Calculated properties

Calculations on NiV3O8 in C2 with r2SCAN+U yield a single-crystal elastic constant C46 of -0.1 GPa.
With r2SCAN+rVV10, we obtain for C14H16BrNO4 in P21 a cell volume per atom of 9.6 Å3/atom.
With r²SCAN, we obtain for Sc6PtSe2 in P-62m a magnetization of 0.064 T and a spin polarisation at the Fermi level of -12 %.
With r²SCAN, we obtain for KNa3Ag2As2 in Pm a cell volume per atom of 24.7 Å3/atom.
Calculations on Tl2Ra3O6 in I4/mmm with r²SCAN yield an E_form of -1.85 eV/atom.
With r2SCAN+rVV10, we obtain for Ce4MnBr5 in C2/m a number of electrons in occupied 5d states per Ce atom of 2.0, a centre of gravity of the occupied Ce 5d states with respect to the top of the valence band of -2.27 eV, a number of electrons in occupied 4f states per Ce atom of 1.2, a centre of gravity of the occupied Ce 4f states with respect to the top of the valence band of -0.35 eV, a number of electrons in occupied 3d states per Mn atom of 5.7 and a centre of gravity of the occupied Mn 3d states with respect to the top of the valence band of -1.74 eV.
With r2SCAN+U, we obtain for BaCoPuO5 in C2/c an E_form of -2.57 eV/atom.
With r²SCAN, we obtain for Rb3CoO2 in Pnma an E_form of -1.16 eV/atom.
Calculations on Ba3MnPu2O9 in P-3m1 with HSE06 yield a calculated minimum direct band gap of 1.80 eV.
With r2SCAN+U, we obtain for CaCo3Si4O12 in P1 an E above hull of 14 meV/atom and a ρ of 3.94 g/cm^3.
With r2SCAN+U, we obtain for Sr3PaV2O9 in P1 an effective density of states in the valence band at 300 K of 2.7e+20 cm^-3, an energy separation to the next valence band of the same spin of 0.00 eV and a separation of the valence-band edges of the two spin channels of 2.01 eV.
Calculations on RbTl2I3 in I4/mmm with r2SCAN+rVV10 shifted to the HSE06 gap yield a direct absorption onset at α = 1 μm⁻¹ of 3.17 eV, a calculated absorption edge offset above E_g of 0.03 eV, a direct absorption onset at α = 10 μm⁻¹ of 3.85 eV, an α_direct at λ = 589 nm of 0.00 per μm and an ideal solar cell efficiency for a 0.5 μm thick absorber with direct absorption only of 2.8 %.
Calculations on La2Ag6Al3 in P-62m with r²SCAN yield a ⟨q_Bader⟩(La) of 1.47 e, a ⟨q_Bader⟩(Ag) of -0.89 e and a ⟨q_Bader⟩(Al) of 0.81 e.
With r2SCAN+rVV10, we obtain for BaCaNi3 in P3m1 a ρ × λ (worst axis) of 41.6 ×10⁻¹⁶ Ω m² and a transport spin polarisation of -7 %.
With r2SCAN+rVV10, we obtain for Y8NiTe4Se3 in R-3m a plasma frequency of 1.91 eV, a root-mean-square Fermi velocity of 3.32 ×10⁵ m/s and a λ × ρ_0 of 48.5 ×10⁻¹⁶ Ω m².
With r2SCAN shifted to the HSE06 gap, we obtain for LiCrZrS4 in Imma a calculated absorption edge offset above E_g of 0.05 eV, a direct absorption onset at α = 10 μm⁻¹ of 2.49 eV, an α_direct at λ = 589 nm of 3.0 per μm and an ideal solar cell efficiency for a 0.5 μm thick absorber with direct absorption only of 22.8 %.
With r2SCAN+rVV10, we obtain for MgRhF6 in C2/m an electron effective mass parallel to the layers of 21 mₑ, a m_e* (DOS) of 17 mₑ, a conduction band effective density of states N_c at 300 K of 1.7e+21 cm^-3, an energy difference from the first conduction band to the next with the same spin of 2.28 eV, an E_CBM(opposite spin) − E_CBM of 2.08 eV and a hole eff. mass of 19 mₑ.
With r2SCAN shifted to the HSE06 gap, we obtain for AgBi2Se3F in P21/m a refractive index extrapolated to infinite wavelength of 3.65, an electronic dielectric constant of 13.3, a refractive index n (λ = 589 nm) of 4.77, an optical birefringence (λ → ∞) of 0.640, an optical anisotropy Δn (589 nm) of 1.356 and a direct absorption onset at α = 1 μm⁻¹ of 1.63 eV.
With r2SCAN+U, we obtain for Mg3Mn4O7 in Immm a m_e*[010] of 0.34 mₑ, a m_e* along c of 0.34 mₑ and an electron effective mass along the a axis of 0.35 mₑ.
Calculations on Cs2MnRhS4 in C2/c with r2SCAN+rVV10 yield an E above hull of 126 meV/atom, a crystal binding energy relative to isolated atoms of 3.85 eV/atom and a ρ of 4.13 g/cm^3.
With r²SCAN, we obtain for LaSc3Fe in Pm-3m a plasma frequency of 2.78 eV, a root-mean-square Fermi velocity of 2.78 ×10⁵ m/s and a λ × ρ_0 of 19.2 ×10⁻¹⁶ Ω m².
With r²SCAN, we obtain for Zr5AlSb2 in I4/mcm a reflectance at 450 nm of 41 %, a reflectance at 550 nm of 45 %, a reflectance at 633 nm of 48 % and a reflectance at 650 nm of 50 %.
Calculations on MnFeRuAl in F-43m with r²SCAN (remark: metallic, and in good metals electrons carry most of the heat) yield a ratio of bulk modulus to shear modulus of 2.04, a longitudinal speed of sound of 5.75 km/s, a transverse sound velocity of 3.13 km/s, a mean sound velocity v_m of 3.49 km/s, a T_D of 444 K and a minimal lattice thermal conductivity (k_min) of 1.2 W/(m·K).
Calculations on 121Sb Mössbauer spectroscopy of Sc4Sb2PSe in P2/m with r²SCAN yield an average Mössbauer isomer shift (IS) referenced to InSb of 1.34 mm/s.
Calculations on Mg2Ag7Sn2Bi in Cmmm with r²SCAN yield a principal EFG component V_zz at the Bi site of -13.1 ×10²¹ V/m², a quadrupole asymmetry parameter for bismuth of 0.25, an unsigned quadrupole coupling constant (QCC) of Bi of 133 MHz and a highest nuclear quadrupole resonance frequency of bismuth of 22.1 MHz.
With r²SCAN, we obtain for Ba2AgGa2 in C2/m a cell volume per atom of 31.8 Å3/atom.
With r2SCAN+rVV10, we obtain for Cs3PtP2 in C2/c a width of the hyperbolic region of 0.68 eV and a mean ε2 over 800–2500 nm (interband only, no Drude term) of 1.6.
Calculations on Mg2Ni2AuZn5 in P4/mbm with r²SCAN yield a density of states at the Fermi energy including spin-orbit interaction of 0.34 per eV per atom.
Calculations on LiSCN in Pnma with r2SCAN + spin-orbit coupling yield a valence-band spin splitting of 0.00 meV, a valence-band spin-splitting strength α_v of 0.00 eV Å, a spin splitting of the conduction band of 0.00 meV and a k-linear conduction-band spin-splitting coefficient of 0.00 eV Å.
Calculations on β-KrF2 with r2SCAN+rVV10 yield a ⟨q_Bader⟩(Kr) of 0.98 e and a ⟨q_Bader⟩(F) of -0.49 e.
Calculations on FeHfF6 in Immm with r2SCAN+U yield an effective mass of electrons of 9.20 mₑ.
Calculations on NH4Zn(NH3)PO4 in P21/c with r2SCAN+rVV10 yield an effective electron mass at 6° to the [10−1] direction of 0.47 mₑ, a m_e*[010] of 0.48 mₑ and an electron effective mass m* along a direction tilted 24° from the reciprocal axis a* of 0.49 mₑ.